First-principles data

Q: What does r2SCAN+rVV10 give for a (1 0 1) slab of Y3Ru2Ni (P4/mmm) (9.6 Å thick layer)?
A: The E_vac − E_F is 3.23 eV.

Q: What does v2-sregTM give for a (1 1 0) slab of SrLa2Ag (P4mm) (8.0 Å thick layer)?
A: The E_vac − E_F is 2.80 eV.

Q: What does HISS give for a (1 1 0) slab of Ta5Mo (P4/mmm) (4.6 Å thick layer)?
A: The E_vac − E_F is 4.79 eV.

As measured, VO2 (P21/c) has a work function of 4.81 eV.
Q: What does DFT-HSE06 give for the (101) surface of rutile VO2 (P42/mnm) (11.9 Å film)?
A: The E_vac − E_F is 5.60 eV.

Q: What does vdW-DF2 give for a (1 0 0) slab of LaCuNiGe2 (P4/nmm) (6.3 Å thick layer)?
A: The E_vac − E_F is 4.14 eV.

Q: What does N12 give for a (1 0 1) slab of ordered Ti2Ge0.5Si0.5 (P4/mcc) (3.9 Å thick layer)?
A: The E_vac − E_F is 3.55 eV.

Q: What does HSE03 give for a (0001) slab of TaCo3 (P63/mmc) (4.1 Å thick layer)?
A: The E_vac − E_F is 4.60 eV.

Task: estimate the r2SCAN+SOC result for a (1 1 1) slab of ScRh3 (Pm-3m) (9.0 Å thick layer).
Answer: E_vac − E_F 4.27 eV